Computed values

Formula; Case; Theory; Transition level above valence band (+1/0) [eV]; Transition level below conduction band (+1/0) [eV]
cadmoselite (cadmium(II) selenide); Y-for-Cd substitution; r2SCAN+rVV10 with HSE06 band edges; 1.57; 0.02